Simulation summary

At the HISS level, platinum substituting for silicon (Pt_Si) in α-quartz SiO2 (spin state with total moment 1 μB for defect charge -1 and 0 μB for defect charge -2, metastable form of the defect at charge -2) (remark: such values missed their lab check) shows a FWHM at 0 K of the luminescence from electron capture by a centre of charge -1 of 0.60 eV and a PL FWHM (0 K, hole capture, initial charge -2) of 0.56 eV.